Al2Ga4AsP5 in P1 by r2SCAN meta-GGA → harmonic mean of the directional hole effective masses 0.323 m_0, median energy of optical excitations 4.903 eV, formation energy referenced to the R3 phases of Ga6AsP5 and Al6AsP5 1.990 meV per atom
Mg3ZnGe2Si2O12 in P1 by revTPSS → harmonic mean of the directional hole effective masses 2.396 m_0
Li2TiF6 (lithium hexafluorotitanate) in P-31m by r2SCAN meta-GGA (remark: doubtful) → harmonic mean of the directional hole effective masses 2.201 m_0
CrS2 (chromium disulfide) in R3m, isolated sheet, 3L by HISS (remark: doubtful) → harmonic mean of the directional hole effective masses 0.508 m_0
MgSnBr6 in R-3 by r2SCAN meta-GGA → harmonic mean of the directional hole effective masses 0.702 m_0
Ga2Al3AsSb4 in Cm by rMS-RPBEl → harmonic mean of the directional hole effective masses 0.144 m_0
Cs4Sn3PbBr12 in I4/m by mBEEF → harmonic mean of the directional hole effective masses 0.139 m_0
In3Ga3NP4As in P1 by r2SCAN+D3(BJ)-ATM → harmonic mean of the directional hole effective masses 0.256 m_0, formation energy referenced to the R3 phases of In6NP4As and Ga6NP4As -12.76 meV per atom